Simulation summary

rhombohedral TaS2 in R-3m, No. 166, Ta-site Rh (Rh_Ta), substituted fraction x = 1/8; HSE06+D3(BJ); average DOS within approximately ±0.4 eV of the Fermi level: 0.291 states/eV per atom
orthorhombic TiAl2 in Cmmm, No. 65; DFT-r2SCAN; average DOS within approximately ±0.4 eV of the Fermi level: 0.438 states/eV per atom
cubic LiZrPdAl in F-43m, No. 216, Zr-site Hf (Hf_Zr), substituted fraction x = 1/8; DFT-HSE06; computed maximum gap around the Fermi energy: 1.082 eV; computed E_LUMO − E_HOMO: 1.082 eV
trigonal SrMg2As2 in P-3m1, No. 164; r2SCAN+SOC (remark: doubtful: it includes the strain energy of another functional's geometry); formation energy: -1.17 eV atom⁻¹
hexagonal TiCo6P4 in P-6m2, No. 187, P-site S (S_P) (6-fold site), substituted fraction x = 1/12; r2SCAN+rVV10; average DOS within approximately ±0.4 eV of the Fermi level: 0.779 states/eV per atom
Ag2Cu3 in P4/mmm; DFT-PBEsol; volume per atom: 13.5 Å^3/atom
triclinic CdHg5SeTe5 in P1, No. 1, neutral Se on the Hg site (Se_Hg) (site 4 of 5), simulation box of 24 atoms; PBEsol+D3(BJ); computed E_LUMO − E_HOMO: 0.000 eV
triclinic Ba2Ru3O10 in P-1, No. 2, neutral O vacancy defect (Vac_O) (site 2 of 4), simulation box of 30 atoms; DFT-r2SCAN; average DOS within approximately ±0.4 eV of the Fermi level: 0.523 states/eV per atom
rhombohedral ZrSHBr in R3m, No. 160; r2SCAN+D3(BJ); computed electronic band gap: 2.31 eV
(10-10)-oriented hexagonal Mg6ZnIn2 surface in P-62m, No. 189, 14.0 Å thick; mBEEF; computed electronic band gap: 0.00 eV
(11-20)-oriented rhombohedral Ag6Al surface in R-3, No. 148, 11.3 Å thick; r2SCAN+SOC (remark: doubtful: it includes the strain energy of another functional's geometry); surface energy γ: 1.08 J m-2
ZrIr2In in P4/mmm; DFT-r2SCAN; lattice parameter a: 4.324 angstrom; c lattice constant: 3.666 angstrom
(010)-oriented monoclinic V4Cr3 surface in Cm, No. 8, 4.3 Å thick; DFT-PBEsol; surface energy γ: 3.40 J m-2
monoclinic Ga2Al3As5 in Cm, No. 8, neutral As vacancy defect (Vac_As) (site 3 of 5), simulation box of 30 atoms; DFT-HSE06 (remark: doubtful: the run may have ended in a false, metastable or unconverged electronic or spin state); computed maximum gap around the Fermi energy: 1.087 eV; computed E_LUMO − E_HOMO: 0.000 eV; net magnetic moment of the simulation cell (spin only): 0.252 μB; maximum local spin moment: 0.050 μB
Pd9Ni2Te in P4/mmm; PBEsol+DMFT; largest long-lived d-shell local moment in the paramagnetic state: 0.787 μB; max. instantaneous d moment: 1.046 μB
Sr4RuFe3O12 in P4/mmm, neutral Fe vacancy (site 1 of 3), 40-atom cell; DFT-PBEsol (remark: doubtful: the cells may be in different spin or electronic states, so their differences needn't come from the stated change); average DOS within approximately ±0.4 eV of the Fermi level: 0.360 states/eV per atom; spin polarization ratio near the Fermi energy: 29.74 %; net magnetic moment of the simulation cell (spin only): 20.45 μB